DFT results

When a free-standing (010) film of 6 cation layers cut from monoclinic (P21/c) Hf0.5Zr0.5O2 (Hf and Zr in alternate planes, with 1 × (O added as a peroxide) on each face per 27 Å² cell) is calculated with r2SCAN+rVV10 (remark: not checked against measurements; the k-mesh can miss a band edge), the ionisation energy I (mean of top and bottom faces) is 8.00 eV, the χ (mean of both faces) is 4.04 eV and the calculated energy gap (counting any surface states) is 3.95 eV.
We ran one-shot HSE06 on r2SCAN+rVV10 orbitals and geometries on a substrate-free HfO₂ film 6 cation layers thick, cut parallel to the (001) plane of the tetragonal P42/nmc crystal (clean surfaces, biaxial strain ε = -3%, indices of the 3.6 × 3.6 × 5.2 Å bulk cell) (remark: not checked against measurements; the k-mesh can miss a band edge) and found that its ionisation energy I (mean of top and bottom faces) is 8.87 eV, its χ (mean of both faces) is 3.10 eV and its calculated energy gap (counting any surface states) is 5.77 eV.
When a free-standing (111) slab of cubic (Fm-3m) ZrO₂ with 3 cation layers (bare surfaces, constrained to its original symmetry) is calculated with one-shot HSE06 on r2SCAN+rVV10 orbitals and geometries (remark: this method missed its lab check; keeps its phase only while its symmetry is held; the k-mesh can miss a band edge), the E_vac − E_VBM(bulk) averaged over both surfaces is 7.84 eV.